Simulation summary

r2SCAN+rVV10 gives the etch step (*O)3Hf(OH) + HF(g) → (*O)3HfF + H2O(g) (HF replacing OH; Hf in place of the reacting Si atom) on α-cristobalite SiO2(101) with 4.9 single silanols per nm² (1.63 nm² cell) (remark: this method missed its lab check on barriers; a barrierless path may exist; a higher saddle may lie on the way; the saddle covers only a later part of the step) an E_act (measured from the beginning of the reaction pathway) of 0.47 eV, a transition-state energy relative to the separated reactants of -1.17 eV and an overall energy barrier (largest increase from any state to a subsequent one, including desorption) of 1.16 eV.
ωB97M-V//r2SCAN+rVV10 predicts that the reaction Si-H* + HfCl4 → Si-Cl* + HfHCl3 (ligand's swap with surface hydrogen) on H-saturated Si(100)-(2×1) dimer surface, one H per dimer atom (1.18 nm² cell) (remark: not checked against measurements) has a surface reaction barrier from the adsorbed reactant, E_act of 1.23 eV, a transition-state energy relative to the separated reactants of 0.68 eV, a reverse barrier from the adsorbed products of 0.34 eV and an overall energy barrier including desorption (largest rise from any state to a later one) of 1.63 eV.